cubic Fe1 Ge1 Os1 Rh1 (F4̄3m, no. 216) was studied in hybrid DFT (HSE06), where its ΔE_f equals -0.33 eV per atom.
Within LAK, Ba2Ni2Pt (P-3m1) (remark: doubtful: it includes the strain energy of another functional's geometry) is found to have a ΔE_f of -0.27 eV per atom.
Within DFT (LDA), monoclinic Ni1 S4 W1 (P2/c, no. 13) (remark: doubtful: it includes the strain energy of another functional's geometry) is found to have a ΔE_f of -0.51 eV per atom.
rhombohedral K1 Li1 Na1 Sb1 (R3m, no. 160) was studied in DFT-PBEsol, where its ΔE_f equals -0.45 eV per atom.
Within DFT (LDA), orthorhombic Cu2 S3 Si1 (Imm2, no. 44) is found to have a ΔE_f of -0.57 eV per atom.
rhombohedral Au2 Ba1 In1 (R3̄m, no. 166) was studied in PET-OMat-S (machine-learned potential), where its ΔE_f equals -0.58 eV per atom.
Within PET-OMat-S (machine-learned potential), Ba4MgZn3Al2 (Cm) is found to have a ΔE_f of -0.16 eV per atom.
ScZr3 (Pmm2) was studied in DFT (r2SCAN), where its ΔE_f equals -0.02 eV per atom.